Holes in CdO [R3m] was studied in r2SCAN + spin-orbit coupling (remark: The undoped crystal's own electrons and holes change the coefficient by 10 μV/K or more up to 10¹⁹ per cm³ at 300 K, up to 10²⁰ at 600 K and up to 10²⁰ at 900 K, and the second set's often at heavier doping and lower temperature too. Those values, of which some even have their sign reversed, hang on the gap, and on giving electrons and holes the same relaxation time. r2SCAN usually makes a gap too narrow. HSE06 gives these bands a gap of 1.05 eV), where its S (300 K, doping 1e+18 cm⁻³) equals -114 μV/K, its S (300 K, doping 1e+19 cm⁻³) equals 337 μV/K, its S (300 K, doping 1e+20 cm⁻³) equals 235 μV/K and its S (300 K, doping 1e+21 cm⁻³) equals 93 μV/K.
Within r2SCAN + spin-orbit coupling, holes in 57R-SiC [R3m] is found to have a S (300 K, doping 1e+18 cm⁻³) of 617 μV/K, a S (300 K, doping 1e+19 cm⁻³) of 420 μV/K, a S (300 K, doping 1e+20 cm⁻³) of 228 μV/K and a S (300 K, doping 1e+21 cm⁻³) of 72 μV/K.
Within HSE06 + spin-orbit coupling, conduction-band electrons in CsKNa2Li12Si4O16 [I4/m] is found to have a S (300 K, doping 1e+18 cm⁻³) of -412 μV/K, a S (300 K, doping 1e+19 cm⁻³) of -220 μV/K and a S (300 K, doping 1e+20 cm⁻³) of -73 μV/K.
Conduction-band electrons in BaAu2(SO4)4 [C2/m] was studied in r2SCAN + spin-orbit coupling (remark: The electrons are so heavy that they may hop rather than move in bands, which the calculation assumes), where its S (300 K, doping 1e+18 cm⁻³) equals -750 μV/K, its S (300 K, doping 1e+19 cm⁻³) equals -552 μV/K, its S (300 K, doping 1e+20 cm⁻³) equals -352 μV/K and its S (300 K, doping 1e+21 cm⁻³) equals -144 μV/K.
Within r2SCAN + spin-orbit coupling, holes in Sr2ZnTeO6 [C2/m] is found to have a S (300 K, doping 1e+18 cm⁻³) of 714 μV/K, a S (300 K, doping 1e+19 cm⁻³) of 516 μV/K, a S (300 K, doping 1e+20 cm⁻³) of 320 μV/K and a S (300 K, doping 1e+21 cm⁻³) of 141 μV/K.
Conduction-band electrons in Sc3InS6 [R3] was studied in r2SCAN + spin-orbit coupling, where its S (300 K, doping 1e+18 cm⁻³) equals -616 μV/K, its S (300 K, doping 1e+19 cm⁻³) equals -418 μV/K, its S (300 K, doping 1e+20 cm⁻³) equals -227 μV/K and its S (300 K, doping 1e+21 cm⁻³) equals -73 μV/K.
Within HSE06 + spin-orbit coupling, holes in Sc3GaO6 [Cmc2_1] is found to have a S (300 K, doping 1e+18 cm⁻³) of 579 μV/K, a S (300 K, doping 1e+19 cm⁻³) of 382 μV/K, a S (300 K, doping 1e+20 cm⁻³) of 195 μV/K and a S (300 K, doping 1e+21 cm⁻³) of 83 μV/K.
Within r2SCAN + spin-orbit coupling, conduction-band electrons in Ba2Pt3O8 [C2/m] (remark: The undoped crystal's own electrons and holes change the coefficient by 10 μV/K or more up to 10¹⁸ per cm³ at 900 K, and the second set's often at heavier doping and lower temperature too. Those values hang on the gap, and on giving electrons and holes the same relaxation time. r2SCAN usually makes a gap too narrow. HSE06 gives these bands a gap of 2.56 eV) is found to have a S (300 K, doping 1e+18 cm⁻³) of -698 μV/K, a S (300 K, doping 1e+19 cm⁻³) of -499 μV/K, a S (300 K, doping 1e+20 cm⁻³) of -302 μV/K and a S (300 K, doping 1e+21 cm⁻³) of -114 μV/K.
Holes in In5As3S3 [Pmm2] was studied in r2SCAN + spin-orbit coupling (remark: The undoped crystal's own electrons and holes change the coefficient by 10 μV/K or more up to 10¹⁸ per cm³ at 900 K, and the second set's often at heavier doping and lower temperature too. Those values hang on the gap, and on giving electrons and holes the same relaxation time. r2SCAN usually makes a gap too narrow. HSE06 gives these bands a gap of 0.98 eV), where its S (300 K, doping 1e+18 cm⁻³) equals 437 μV/K, its S (300 K, doping 1e+19 cm⁻³) equals 240 μV/K, its S (300 K, doping 1e+20 cm⁻³) equals 60 μV/K and its S (300 K, doping 1e+21 cm⁻³) equals 34 μV/K.
Within r2SCAN + spin-orbit coupling, conduction-band electrons in ScSb3S6 [P2_1/m] (remark: The undoped crystal's own electrons and holes change the coefficient by 10 μV/K or more up to 10¹⁸ per cm³ at 900 K, and the second set's often at heavier doping and lower temperature too. Those values hang on the gap, and on giving electrons and holes the same relaxation time. r2SCAN usually makes a gap too narrow. HSE06 gives these bands a gap of 1.38 eV) is found to have a S (300 K, doping 1e+18 cm⁻³) of -504 μV/K, a S (300 K, doping 1e+19 cm⁻³) of -307 μV/K, a S (300 K, doping 1e+20 cm⁻³) of -122 μV/K and a S (300 K, doping 1e+21 cm⁻³) of -19 μV/K.
Holes in Ba2ZrS4 [I4/mmm] was studied in r2SCAN + spin-orbit coupling (remark: The undoped crystal's own electrons and holes change the coefficient by 10 μV/K or more up to 10¹⁹ per cm³ at 900 K, and the second set's often at heavier doping and lower temperature too. Those values, of which some even have their sign reversed, hang on the gap, and on giving electrons and holes the same relaxation time. r2SCAN usually makes a gap too narrow. HSE06 gives these bands a gap of 1.35 eV), where its S (300 K, doping 1e+18 cm⁻³) equals 593 μV/K, its S (300 K, doping 1e+19 cm⁻³) equals 396 μV/K, its S (300 K, doping 1e+20 cm⁻³) equals 209 μV/K and its S (300 K, doping 1e+21 cm⁻³) equals 88 μV/K.
Within r2SCAN + spin-orbit coupling, electrons in CuAlHfS4 [Imma] (remark: The undoped crystal's own electrons and holes change the coefficient by 10 μV/K or more up to 10¹⁸ per cm³ at 600 K and up to 10¹⁹ at 900 K, and the second set's often at heavier doping and lower temperature too. Those values hang on the gap, and on giving electrons and holes the same relaxation time. r2SCAN usually makes a gap too narrow. HSE06 gives these bands a gap of 1.08 eV) is found to have a S (300 K, doping 1e+18 cm⁻³) of -328 μV/K, a S (300 K, doping 1e+19 cm⁻³) of -151 μV/K and a S (300 K, doping 1e+20 cm⁻³) of -49 μV/K.